Computed values

Within GGA-PBEsol, B2 ErZn is found to have a density of states within about 0.2 eV of the Fermi level of 2.833 states/eV per atom, a mean Fermi velocity of 1.032 10⁵ m/s, a spin polarisation near the Fermi level of -78.02 % and a largest spin moment on one atom of 2.435 μB.
Within LDA (VWN), LiMgPtSb (space group F-43m) is found to have a density of states within about 0.2 eV of the Fermi level of 0.130 states/eV per atom.
δ-AuSn (space group P6<sub>3</sub>/mmc) ([0001] axis strained uniaxially by -0.75%) was studied in PBEsol+D3(BJ)+SOC, where its density of states within about 0.2 eV of the Fermi level equals 0.344 states/eV per atom and its mean Fermi velocity equals 10.77 10⁵ m/s.
NiCo<sub>2</sub>CuSn<sub>4</sub> (space group C2/m) (in the unit cell of NiAu<sub>2</sub>CuSn<sub>4</sub>) was studied in HSE, where its density of states within about 0.2 eV of the Fermi level equals 0.502 states/eV per atom.
Within r²SCAN, Hf2Zr2N3 (space group R3m) is found to have a density of states within about 0.2 eV of the Fermi level of 0.633 states/eV per atom.
Within GGA-PBEsol, Zr<sub>3</sub>ZnP (space group Cmcm) is found to have a density of states within about 0.2 eV of the Fermi level of 0.758 states/eV per atom, a shear modulus (Hill average) of 45.80 GPa, a Young's modulus (Hill average) of 121.4 GPa, a Poisson's ratio (Hill average) of 0.325, a longitudinal speed of sound in a polycrystal of 5.251 km/s and a transverse speed of sound in a polycrystal of 2.674 km/s.
Within WC, D022 VPt<sub>3</sub> (space group I4/mmm) ([001] axis strained uniaxially by -3%) is found to have a density of states within about 0.2 eV of the Fermi level of 0.958 states/eV per atom, a mean Fermi velocity of 2.882 10⁵ m/s, a spin polarisation near the Fermi level of 26.79 % and a largest spin moment on one atom of 0.418 μB. When unstrained VPt3 (phase not stated) is measured, the ordered moment is 1 μB (for V, 1.7 K, atomically ordered).
CaPt2Au4 (space group I4/mmm) (+2.4% uniaxial strain along [110]) was studied in GGA-PBEsol, where its density of states within about 0.2 eV of the Fermi level equals 0.409 states/eV per atom, its energy relative to the unstrained cell equals 5.398 meV/atom and its uniaxial stress, positive in tension equals 3.815 GPa.
Within GGA-PBEsol, TiAlCo<sub>2</sub> (space group P4/mmm) is found to have a density of states within about 0.2 eV of the Fermi level of 0.673 states/eV per atom, a mean Fermi velocity of 2.739 10⁵ m/s, a spin polarisation near the Fermi level of 15.99 %, a shear modulus (Hill average) of 93.45 GPa, a Young's modulus (Hill average) of 241.4 GPa and an elastic constant C11 of 333.5 GPa.
Ni<sub>7</sub>Sn (space group Fm-3m) (at 1.5 GPa) was studied in GGA-PBEsol, where its density of states within about 0.2 eV of the Fermi level equals 1.410 states/eV per atom, its spin polarisation near the Fermi level equals -59.16 % and its largest spin moment on one atom equals 0.541 μB.
Ti<sub>2</sub>NbN<sub>3</sub> (space group Immm) ((010) plane strained biaxially by -3%) was studied in GGA-PBEsol, where its density of states within about 0.2 eV of the Fermi level equals 0.406 states/eV per atom, its energy relative to the unstrained cell equals 47.51 meV/atom and its mean in-plane stress, positive in tension equals -27.61 GPa.
SnFeH (space group Pmma) was studied in HISS, where its density of states within about 0.2 eV of the Fermi level equals 0.197 states/eV per atom, its spin polarisation near the Fermi level equals 2.32 % and its largest spin moment on one atom equals 2.144 μB.
Within GGA-PBEsol, Mn<sub>3</sub>B<sub>4</sub> (space group Immm) ((100) plane strained biaxially by -2.4%) is found to have a density of states within about 0.2 eV of the Fermi level of 0.622 states/eV per atom, a spin polarisation near the Fermi level of 5.33 %, a largest spin moment on one atom of 1.466 μB, an energy relative to the unstrained cell of 16.39 meV/atom and a mean in-plane stress, positive in tension of -13.50 GPa. When unstrained Mn3B4 (orthorhombic, Immm) is measured, the ordered moment is 0.44 μB (for Mn, 4.2 K, Mn II site).
Si5Ge3C2 (space group Cm) was studied in GGA-PBEsol, where its density of states within about 0.2 eV of the Fermi level equals 0.075 states/eV per atom.
FePt2Ni (space group P4/mmm) (+1.5% biaxial strain in the (001) plane) was studied in HSE, where its density of states within about 0.2 eV of the Fermi level equals 0.256 states/eV per atom, its spin polarisation near the Fermi level equals -42.39 % and its largest spin moment on one atom equals 3.748 μB.
SrYMg<sub>4</sub>Pt<sub>2</sub> (space group Amm2) ([100] axis strained uniaxially by -2%) was studied in r²SCAN, where its density of states within about 0.2 eV of the Fermi level equals 0.577 states/eV per atom, its energy relative to the unstrained cell equals 1.825 meV/atom and its uniaxial stress, positive in tension equals -1.270 GPa.
Li2CaZrAs4 (space group P4mm) was studied in DFT-LDA, where its density of states within about 0.2 eV of the Fermi level equals 0.342 states/eV per atom.
Within r²SCAN+rVV10, V<sub>3</sub>GeSi<sub>5</sub> (space group I4mm) is found to have a density of states within about 0.2 eV of the Fermi level of 0.386 states/eV per atom.
Within optB86b-vdW, Nb<sub>7</sub>Mo (space group P4/mmm) ((110) plane strained biaxially by +1.5%) is found to have a density of states within about 0.2 eV of the Fermi level of 1.318 states/eV per atom.
ScPtPd<sub>2</sub> (space group P4/mmm) was studied in HSE, where its density of states within about 0.2 eV of the Fermi level equals 0.411 states/eV per atom, its mean Fermi velocity equals 5.834 10⁵ m/s, its shear modulus (Hill average) equals 74.47 GPa, its Young's modulus (Hill average) equals 195.2 GPa, its elastic constant C11 equals 236.0 GPa and its elastic constant C12 equals 152.8 GPa.
Mn<sub>3</sub>SnN (space group Cmcm) was studied in HSE (remark: doubtful: it relaxed to a cell whose proportions differ from the given one's by over 8%), where its density of states within about 0.2 eV of the Fermi level equals 0.200 states/eV per atom, its spin polarisation near the Fermi level equals 59.18 % and its largest spin moment on one atom equals 4.153 μB. Experimentally, Mn3SnN (T1 tetragonal (c/a > 1)) has an ordered moment of 3.5 μB (for Mn, Mn(III) site, approximate, preliminary data, neutron diffraction).
V<sub>2</sub>TaGe<sub>6</sub> (space group C222) (in the unit cell of Hf<sub>2</sub>TaGe<sub>6</sub>) was studied in HSE, where its density of states within about 0.2 eV of the Fermi level equals 0.405 states/eV per atom.
Within GGA-PBEsol, YReCo4 (space group F-43m) (remark: doubtful: two programs disagree under PBEsol) is found to have a density of states within about 0.2 eV of the Fermi level of 1.645 states/eV per atom and a largest spin moment on one atom of 1.261 μB.
Within GGA-PBEsol, EuRh2 (space group Fd-3m) (-1.2% biaxial strain in the (001) plane) is found to have a density of states within about 0.2 eV of the Fermi level of 2.571 states/eV per atom, a spin polarisation near the Fermi level of 76.30 %, a largest spin moment on one atom of 6.624 μB, an energy relative to the unstrained cell of 3.012 meV/atom and a mean in-plane stress, positive in tension of -2.372 GPa.
YAuSi (space group P6<sub>3</sub>/mmc) was studied in DFT-LDA, where its density of states within about 0.2 eV of the Fermi level equals 0.390 states/eV per atom.
HfZrSeTe<sub>5</sub> (space group Pm) was studied in r²SCAN+D3(BJ), where its density of states within about 0.2 eV of the Fermi level equals 0.229 states/eV per atom.
Within r²SCAN+rVV10, YFeB (space group P4/nmm) ((001) plane strained biaxially by +1%) (remark: doubtful: it relaxed to a cell whose proportions differ from the given one's by over 8%) is found to have a density of states within about 0.2 eV of the Fermi level of 0.599 states/eV per atom, a spin polarisation near the Fermi level of -27.94 %, a largest spin moment on one atom of 1.791 μB, an energy relative to the unstrained cell of 1.739 meV/atom and a mean in-plane stress, positive in tension of 1.957 GPa.
PtCuGaZn (space group F-43m) (in the unit cell of PtCuGaAl) was studied in GGA-PBEsol, where its density of states within about 0.2 eV of the Fermi level equals 0.281 states/eV per atom and its mean Fermi velocity equals 11.22 10⁵ m/s.
Ni<sub>2</sub>Se<sub>3</sub> (space group R-3) (-1.5% biaxial strain parallel to (0001), zero out-of-plane strain) was studied in rMS-RPBEl, where its density of states within about 0.2 eV of the Fermi level equals 0.586 states/eV per atom.
Within PBEsol+SOC, tetragonal CaWMnP2 (space group I-4m2, no. 119) (under uniaxial strain of +2% in the [100] direction) is found to have a density of states within about 0.2 eV of the Fermi level of 0.640 states/eV per atom, a largest spin moment on one atom of 2.315 μB and a largest orbital moment on one atom, in size of 0.087 μB.
Within BLYP, Hf<sub>2</sub>CoCu<sub>3</sub>Al<sub>2</sub> (space group P3m1) is found to have a density of states within about 0.2 eV of the Fermi level of 0.548 states/eV per atom.
HfCo<sub>3</sub> (space group Pm-3m) was studied in r²SCAN, where its density of states within about 0.2 eV of the Fermi level equals 0.965 states/eV per atom, its mean Fermi velocity equals 2.598 10⁵ m/s, its spin polarisation near the Fermi level equals -93.78 %, its elastic constant C11 equals 152.0 GPa, its elastic constant C12 equals 212.8 GPa and its elastic constant C44 equals 117.6 GPa.